DFT results

FePt$_3$ in I4/mmm
functional: HSE12s
net magnetic moment: 1.25 μB/atom
measured: FePt3 (disordered fcc, Fm-3m): saturation moment per atom 1 μB (disordered by cold working, low temperature)

CrGaIrRu in R3m, -2% [1$\bar{1}$00] uniaxial strain
functional: r2SCAN
remark: doubtful: the result may have an error that comes from the set-up or the analysis
largest spin moment on one atom: 2.384 μB

Ag$_2$PSbSr$_2$ in P$\bar{6}$m2, +4.5% (10$\bar{1}$0) biaxial strain, out-of-plane dimension fixed
functional: PET-OMAD-S (machine-learned potential)
energy relative to the unstrained cell: 33.21 meV/atom
mean in-plane stress, positive in tension: 4.250 GPa

GaHfNi in P$\bar{6}$2m, biaxial ε$_∥$ = -3%, (0001) plane
functional: PET-OMat-S (machine-learned potential)
volume: 15.3 Å³/atom

Pt$_4$S$_3$Se$_7$Ti in P3m1
functional: rev-vdW-DF2
formation energy: -0.55 eV/atom

NbPt$_{14}$Ta in P$\bar{1}$
functional: SevenNet-0 (machine-learned potential)
volume: 15.9 Å³/atom

Al$_3$PtTi$_2$ in P6$_3$/mmc, biaxial ε$_∥$ = +1%, (0001) plane
functional: r2SCAN
density of states within about 0.4 eV of the Fermi level: 0.476 states/eV per atom
spin polarisation near the Fermi level: -15.43 %
largest spin moment on one atom: 1.043 μB

FHMg in Ima2
functional: PBEsol
formation energy: -1.87 eV/atom

Sc2PtPdGa2 in P-6m2, on the lattice of Ti2PtPdGa2
functional: LDA
density of states within about 0.2 eV of the Fermi level: 0.580 states/eV per atom

Co$_3$NiSi$_6$Ta$_2$ in R3m, under an applied pressure of 6 GPa
functional: MS0
density of states within about 0.4 eV of the Fermi level: 0.333 states/eV per atom

SnMoS4, sheet, +0.8% biaxial strain in its plane
functional: PBEsol
ionization energy: 5.87 eV

BaYLiTe3 in P21/m
functional: HSE06
remark: doubtful
hole mass (harmonic mean over directions): 0.615 m_e